First-principles data

* a-InGaZnO4, Ga atom (with a share of the trapped electrons; neighbours O at 1.88, 1.88, 1.90, 2.07 and 2.09 Å; nearest metal In at 2.93 Å; 2.24 Å from the defect) at an O vacancy (charge 0; the missing O was bonded to 3 In and 1 Ga; nearest metals In at 1.7 Å, In at 2.2 Å, Ga at 2.2 Å, In at 2.3 Å and Ga at 3.5 Å): HSE06 on r2SCAN geometries (remark: such values missed their lab check; a learned potential made the glass; it may ionize in a larger cell) quadrupole coupling C_Q of ⁷¹Ga -20.6 MHz, field-gradient asymmetry η 0.58